Calculated properties

We ran r2SCAN+rVV10 on Ti₃AlC(100) on hexagonal Co(0001) and found that its work of separation is 3.98 J/m², its shortest distance across is 2.03 Å and its contact potential is -0.683 eV.
When W₅Si₃(101) on Al(111), lattice match 3 is calculated with r2SCAN+rVV10, the work of separation is 3.13 J/m², the shortest distance across is 2.59 Å and the contact potential is 0.513 eV.
When LiPd(10-10) on In(101), lattice match 2 is calculated with r2SCAN+rVV10, the work of separation is 2.47 J/m², the shortest distance across is 2.65 Å and the contact potential is 0.452 eV.
We ran r2SCAN+rVV10 on P63/mmc Re(10-11) on I41/a CaWO4(001), fit 2 (remark: this method failed a lab check: work of separation) and found that its work of separation is 1.40 J/m².
When Ti₃AlN(111) on SrZnO₂(001) is calculated with r2SCAN+rVV10 (remark: this method failed a lab check: work of separation), the work of separation is 3.69 J/m².
When Nb(110) on Pb₂O₃(100) is calculated with r2SCAN+rVV10 (remark: this method failed a lab check: work of separation), the work of separation is 3.66 J/m².
When Au(001) bonded to LaOBr(001) is calculated with r2SCAN+rVV10 (remark: this method failed a lab check: a work of adhesion's change between two substrates), the work of separation is 0.430 J/m², the work of adhesion (at most twice the metal's surface energy) is 0.425 J/m² and the contact angle is 134 degrees.
We ran r2SCAN+rVV10 on Rh(001) bonded to VN(110) and found that its work of separation is 4.08 J/m², its work of adhesion (at most twice the metal's surface energy) is 4.08 J/m², its contact angle is 70.9 degrees and its spacing is 1.72 Å.
We ran r2SCAN+rVV10 on Ba₃P₄(110) on hexagonal ZnS(10-10) [4H polytype] and found that its work of separation is 0.790 J/m², its shortest distance across is 2.30 Å and its interface dipole is -1.97 eV.
When InGaZnO₄(11-20) on ZnSb₂O₆(101) is calculated with r2SCAN+rVV10, the work of separation is 1.33 J/m², the shortest distance across is 1.78 Å and the interface dipole is -0.852 eV.
When GaSb(110) on Ag₂O₃(010) is calculated with r2SCAN+rVV10, the work of separation is 4.59 J/m², the shortest distance across is 1.79 Å and the interface dipole is -1.39 eV.
We ran r2SCAN+rVV10 on La₂Hf₂O₇(110) on RbLaSe₂(0001) and found that its work of separation is 0.512 J/m², its shortest distance across is 2.72 Å and its interface dipole is 1.55 eV.
When YZn(110) on TaRu(101) is calculated with r2SCAN+rVV10, the work of separation is 3.29 J/m², the shortest distance across is 2.72 Å and the contact potential is -1.00 eV.
When Pmmn Cu3Sn(001) on Cmcm ZrSi2(021) is calculated with r2SCAN+rVV10, the work of separation is 1.92 J/m², the shortest distance across is 2.37 Å and the contact potential is -0.256 eV.
When SnF₃(100) on SmSF(001) is calculated with r2SCAN+rVV10, the work of separation is 0.534 J/m², the shortest distance across is 2.28 Å and the interface dipole is 0.127 eV.
When Nb₃Si₂(110) on KMgF₃(110) is calculated with r2SCAN+rVV10 (remark: this method failed a lab check: work of separation), the work of separation is 0.899 J/m².